Computed values

gaseous MgCp2(OH2)⁻, doublet, rearranged, anion of: aquabis(cyclopentadienyl)magnesium by ωB97X-D3(BJ) (remark: more diffuse functions might bind the anion more) => d_min(Mg–C) 2.315 Å, magnesium–oxygen distance 2.008 Å